Simulation summary

## 2H-MoSe2 [P63/mmc], holes
HSE06 + SOC results
highest power factor over relaxation time (with a coefficient of at least 100 microvolt per K, 300 K): 4.4 ×10¹⁰ W/(m K² s)
highest power factor over relaxation time (with a coefficient of at least 100 microvolt per K, 600 K): 21 ×10¹⁰ W/(m K² s)

## BaAg2SnS4 [I222], holes
r²SCAN + SOC results
remark: The undoped crystal's own electrons and holes change the coefficient by 10 μV/K or more up to 10¹⁸ per cm³ at 900 K, and the second set's often at heavier doping and lower temperature too. Those values hang on the gap, and on giving electrons and holes the same relaxation time. r2SCAN usually makes a gap too narrow. HSE06 gives these bands a gap of 1.38 eV
highest power factor over relaxation time (300 K): 3.0 ×10¹⁰ W/(m K² s)
highest power factor over relaxation time (600 K): 8.2 ×10¹⁰ W/(m K² s)
highest power factor over relaxation time (900 K): 15 ×10¹⁰ W/(m K² s)

## rhombohedral lanthanum tungsten nitride, conduction electrons
r²SCAN + SOC results
remark: The undoped crystal's own electrons and holes change the coefficient by 10 μV/K or more up to 10¹⁸ per cm³ at 900 K, and the second set's often at heavier doping and lower temperature too. Those values hang on the gap, and on giving electrons and holes the same relaxation time. r2SCAN usually makes a gap too narrow. HSE06 gives these bands a gap of 1.91 eV
highest power factor over relaxation time (300 K): 20 ×10¹⁰ W/(m K² s)
highest power factor over relaxation time (600 K): 49 ×10¹⁰ W/(m K² s)
highest power factor over relaxation time (900 K): 72 ×10¹⁰ W/(m K² s)

## Rb2CaH4 [I4/mmm], holes
r²SCAN + SOC results
highest power factor over relaxation time (300 K): 21 ×10¹⁰ W/(m K² s)
highest power factor over relaxation time (600 K): 30 ×10¹⁰ W/(m K² s)
highest power factor over relaxation time (900 K): 33 ×10¹⁰ W/(m K² s)

## Nd2Pt2O7 [Fd-3m], holes
DFT-HSE06 results
highest power factor over relaxation time (300 K): 25 ×10¹⁰ W/(m K² s)
highest power factor over relaxation time (600 K): 34 ×10¹⁰ W/(m K² s)
highest power factor over relaxation time (900 K): 36 ×10¹⁰ W/(m K² s)

## BaAg2SiSe2S2 [C2], holes
HSE06 + SOC results
highest power factor over relaxation time (300 K): 2.7 ×10¹⁰ W/(m K² s)
highest power factor over relaxation time (600 K): 7.4 ×10¹⁰ W/(m K² s)
highest power factor over relaxation time (900 K): 13 ×10¹⁰ W/(m K² s)

## SrGeSe2 [Pmc21], holes
HSE06 + SOC results
highest power factor over relaxation time (with a coefficient of at least 100 microvolt per K, 300 K): 8.6 ×10¹⁰ W/(m K² s)

## CeHf3O8 [P-1], electrons
r²SCAN + SOC results
remark: The electrons are so heavy that they may hop rather than move in bands, which the calculation assumes
highest power factor over relaxation time (300 K): 0.26 ×10¹⁰ W/(m K² s)
highest power factor over relaxation time (600 K): 0.19 ×10¹⁰ W/(m K² s)
highest power factor over relaxation time (900 K): 0.19 ×10¹⁰ W/(m K² s)